## vanadium(IV) sulfide (VS2) in Fmm2
r²SCAN-L results
remark: doubtful: it includes the strain energy of another functional's geometry
formation energy per atom: -1.02 eV atom⁻¹

## Fe2Co4AlSi in P4/nmm
r2SCAN results
calculated band gap Eg: 0.00 eV

## Lu2ScAlO6 in C2/m, +3% uniaxial strain along [010]
rev-vdW-DF2 results
me*: 0.58 m₀

## ScPtAu2 in P4/mmm
AM05 results
remark: doubtful: it includes the strain energy of another functional's geometry
formation energy per atom: -0.64 eV atom⁻¹

## ordered Ba0.75Ca0.25Te in P4/mmm
LDA results
formation energy per atom: -1.71 eV atom⁻¹

## RbLaS2 in R-3m
MS2 results
me*: 0.66 m₀

## V3Cr4 in R-3, under uniaxial strain of +0.5% in the [0001] direction
PBEsol results
DOS near EF (about ±0.4 eV): 0.858 states/eV per atom
ΔE vs. the undeformed cell: 0.140 meV per atom
longitudinal stress in uniaxial tension (+) or compression (−): 0.772 GPa

## NbSnPtSe6 in R3, at 1 GPa
HSE06+D3(BJ) results
calculated band gap Eg: 0.00 eV

## lithium selenogallate (LiGaSe2) in P-4m2
r2SCAN results
remark: doubtful
orientationally averaged effective hole mass (harmonic average): 0.523 m₀

## LuNb2Al4 in I4/mmm
HSE06 results
remark: without LO-TO splitting
highest phonon wavenumber at q = 0 (without LO–TO splitting): 400 cm^-1

## MgCoNi3O8 in R-3m, (11-20) in-plane biaxial strain of -1.5%
PET-OMAD-S (machine-learned potential) results
ΔE vs. the undeformed cell: 2.812 meV per atom
direction-averaged in-plane stress σip (positive for tension): -3.084 GPa

## Fe6NiPtN2 in P4/mmm, P4/mmm-ordered, unlike-pair fraction 33%
BEEF-vdW results
net magnetic moment μ: 1.63 Bohr magnetons per atom

## SnTeS4 in P-1, -1% biaxial strain in the (100) plane
rev-vdW-DF2 results
me*: 0.56 m₀

## RuPd3Pt2Si3 in Amm2
rVV10 results
remark: doubtful: it includes the strain energy of another functional's geometry
formation energy per atom: -0.50 eV atom⁻¹

## Au2Pd2SnBi in Cmcm
PET-OMat-S (machine-learned potential) results
modulus of rigidity (Hill average): 19.48 GPa
Young's modulus E in the Hill approximation: 54.51 GPa
Poisson's ratio (Voigt–Reuss–Hill average): 0.399
speed of sound (longitudinal, polycrystalline): 3.045 km/s
transverse acoustic velocity vT in polycrystalline form: 1.246 km/s
Debye temperature derived from elastic moduli: 153.1 K

## BaNb7O9 in P4/mmm
optB88-vdW results
DOS near EF (about ±0.4 eV): 0.288 states/eV per atom